First-principles data

amorphous In-Ga-Zn-O (In:Ga:Zn = 2:1:3), O atom (bonded to 1 In and 3 Zn; to 2 In and 2 Zn without the defect; 3.09 Å from the defect) at an O vacancy (charge 0; the missing O was bonded to 1 Ga and 3 Zn; nearest metals Ga at 1.6 Å, Zn at 1.7 Å, Zn at 1.9 Å, Zn at 2.4 Å and Zn at 3.4 Å); HSE06 on r2SCAN geometries (remark: such values missed their lab check; a learned potential made the glass); oxygen-17 quadrupolar coupling C_Q: 2.26 MHz
reaction NiCp(NO)* → Ni(cyclo[CCHCHCHCH])(NO)* + H* on Ni-terminated δ-Ni2Si(100) (axes b < a < c) precovered with 7.6 H per nm², slab cell with a surface area of 1.05 nm²; rev-vdW-DF2 (remark: this method missed its lab check on clean surfaces' barriers; the barrier may be too high, as the path starts above the reactants' lowest state; the layer rearranges into a higher form than its reference, and a lower one may exist); apparent activation energy relative to the gas-phase reactant: -0.62 eV; coverage-induced shift of the transition-state energy from its clean-surface value, both relative to the gas phase: 1.25 eV
Nb self-diffusion along the Σ5 (210)[001] symmetric tilt grain boundary in bcc Nb; RPBE (remark: the same calculation in r2SCAN missed its lab check); energy of formation of a Nb vacancy: 1.00 eV; SIA formation energy of Nb: 0.64 eV
gaseous AlClI, name: chloroiodoaluminium; G0W0@ωB97X-D3(BJ)//ωB97X-D3(BJ) (remark: not checked against measurements); binding energy of occupied level 7, counted from the highest, with levels of like energy grouped: 12.6 eV; binding energy of occupied level 8, counted from the highest, with levels of like energy grouped: 14.4 eV; binding energy of occupied level 9, counted from the highest, with levels of like energy grouped: 14.8 eV; binding energy of occupied level 10, counted from the highest, with levels of like energy grouped: 21.3 eV; binding energy of occupied level 11, counted from the highest, with levels of like energy grouped: 25.1 eV
MgZn₃Se₄ (P-43m, #215), silicon at the magnesium position (SiMg), chemically ordered alloy; DD-RSH-CAM; dNN(Si–Se) at q = +2: 2.29 Å; Si off-site displacement, q = +2: 0.02 Å; dNN(Si–Se) at q = 0: 2.42 Å; Si off-site displacement, q = 0: 1.54 Å
indium zinc oxide (amorphous, 2 In per 1 Zn), Zn atom (bonded to 5 O; 3.63 Å from the defect) at an O vacancy (charge +2; the missing O was bonded to 4 In; nearest metals In at 2.4 Å, In at 2.4 Å, In at 2.7 Å, In at 2.9 Å and Zn at 3.6 Å); DFT-r2SCAN (remark: not checked against measurements; a learned potential made the glass; without the cell's charged background, about 0.2 eV higher per unit of positive charge; with the core hole its sign may differ); Zn 1s BE shift (initial state only) vs. mean Zn BE of the defect-free film: 0.10 eV; initial-state chemical shift of the Zn 1s XPS binding energy from the same atom's defect-free value: 0.10 eV
bare Pd(111), surface Pd atom (bonded to 9 Pd, and to N of the adsorbate; 0.1 Å above the adsorbate-free surface's top heavy atom; one of 2 alike) beside intact adsorbed SiMe2(NMe2)2, coverage 0.95 per nm²; RPBE ΔSCF on r2SCAN+rVV10 geometries (remark: its lab check passed, but had no case like this); Pd 3d5/2 core-level binding energy (CLBE, Fermi-level reference, aligned to one measured peak): 335.08 eV; Pd 3d5/2 BE shift from the substrate signal: -0.01 eV
amorphous phase of Hf₂Si₂O₅N₂, reaction Hf-N + H2 → Hf-H + H-N of one molecule with one Hf-N bond, one low-product-energy Hf–N bond of 2.05 Å, attacked Hf with 3 N and 3 O neighbours, leaving N with 1 Si and 2 Hf neighbours, bond angles of 116° and 130° to it at the leaving N; r2SCAN on r2SCAN+rVV10 geometries (remark: barely checked against measurements; a learned potential made the glass; probably about 0.2 eV too low, to judge by coupled cluster on molecules; the search is unsure in glasses with a metal; the attacked bond doesn't fully break); barrier height ΔE‡ relative to the infinitely separated molecule and glass: 0.94 eV; reaction barrier measured from the molecule's most stable state beside the bond: 0.45 eV
NiCl₂(10-14) + 1 NiCl₂ unit, reaction Ni(C2H5)* + Cl* → NiCl(C2H5)(g) at the added Ni atom (originally bonded to 4 Cl), 1.44 nm² slab cell; r2SCAN+rVV10 (remark: not checked against measurements; another spin state is close in energy); E_des of the etch product: 1.88 eV
InGaZnO₄ (R3m) with [Ge_In] = 4.9×10²⁰ cm⁻³ (4% of all In sites), Ga and Zn on separate crystal planes, periodically arranged neutral dopants, cell fixed to the undoped r2SCAN one, spin-orbit interaction omitted; DFT-r2SCAN (remark: the same calculation in HSE06 missed its lab check); BM shift (undoped host, RBA, same electron density n): 0.794 eV; m*e,opt of the undoped host in the RBA at matched carrier density: 0.354 m₀; unscreened Drude plasma frequency of the pure host with equivalent rigid-band electron doping: 1.38 eV
SiH₄/TaSi₂(10-12) (Si-terminated, Si precoverage 11.8 nm⁻²), slab cell with a surface area of 1.53 nm²; rev-vdW-DF2; longest silicon-hydrogen bond length in the adsorbate: 1.50 Å
NiAl (Pm-3m, #221), H_i-O_Ni defect pair (O off-center), isostructural with CsCl, 108 atomic sites per supercell; DFT-r2SCAN (remark: not checked against measurements; the lone H has another site of nearly the same energy; may include binding to the vacancy beside O); Eb of the most stable configuration found (Eb > 0 for attraction): 0.407 eV